Calculations on aluminum incorporated on the silicon sublattice (Al_Si) (site 2 of 2) in ordered Ge0.25Si0.75O2 (space group Cmmm) (1 of 6 replaced) with PET-OMat-S (machine-learned potential) yield a ΔE_sub of 0.93 eV.
With PBEsol, we obtain for a (001)-oriented rock-salt BaO surface (16.8-Å-thick slab) a computed energy band gap of 1.98 eV. In experiments on bulk BaO (rocksalt, Fm-3m), the band gap is 4.0 eV.
With HSE06@PBE, we obtain for CaIn2P2 (space group P63/mmc) a computed minimum direct band gap of 1.367 eV.
Calculations on a neutral indium vacancy (V_In) in SnInAg6 (space group P4/mmm) (32-atom supercell, referenced to the pure elements) with SevenNet-l3i5 (machine-learned potential) yield a ΔEf of 0.84 eV.
Calculations on GeC3Si12 (space group Pm) with PBEsol yield a mean interatomic distance between germanium and its 4 nearest neighbouring atoms of 2.329 Å and a mean interatomic distance between carbon and its 4 nearest neighbouring atoms of 2.040 Å.
With PBE+D3, we obtain for ZnAu2SiO4 (space group P-3m1) (remark: doubtful) a DOS within ~0.4 eV of EF of 0.551 states/eV per atom.
With r²SCAN, we obtain for PdNiGeSi (space group P21/m) a DOS within ~0.4 eV of EF of 0.320 states/eV per atom.
Calculations on the (100) surface of AuCuSn8 (space group C222) (6.7 Å film) with r²SCAN yield a DOS within ~0.2 eV of EF of 0.372 states/eV per atom.
Calculations on a neutral Zn-on-Mg antisite in MgZn3O4 (space group Pm-3m) (32-atom cell, from the pure elements) with PBE yield a ΔEf of 2.93 eV.
With HSE06@PBE, we obtain for the (10-10) surface of NaLi2H3 (space group P-3m1) (7.9 Å film) a conduction band minimum below the vacuum level of 1.23 eV.
With PBEsol, we obtain for ZrTi3N4 (space group C2/m) a DOS within ~0.4 eV of EF of 0.398 states/eV per atom.
Calculations on a neutral vacancy (V_K) in K (space group Fm-3m) (27-atom simulation cell) with PBEsol yield an average outward breathing displacement of the defect's nearest neighbours of -0.044 Å and a largest displacement magnitude among host-lattice atoms of 0.044 Å.
Calculations on a neutral molybdenum antisite on the sulfur site (Mo_S) in bulk Janus 2H-MoSSe (24-atom simulation cell) with LDA yield a total spin magnetic moment of the cell of 2 Bohr magnetons and a largest atomic spin magnetic moment of 1.885 Bohr magnetons.
Calculations on SnAl2CaO6 (space group R-3) with HSE06@PBE yield a computed energy band gap of 5.83 eV.
With r2SCAN+D3(BJ), we obtain for W substituting for Mo (site 2 of 4) in Mo4Se5S3 (space group Cm) (1 in 8) a length of lattice vector a of 26.23 Å, a b-axis lattice constant of 3.251 Å, a lattice constant c of 5.622 Å, an average distance from the dopant site to its 6 nearest neighbors of 2.497 Å and a relative change in mean atomic volume of 0.100 %.
With PBEsol, we obtain for a (001)-oriented B20 RhGe surface (4.8-Å-thick slab) a work function of 4.56 eV.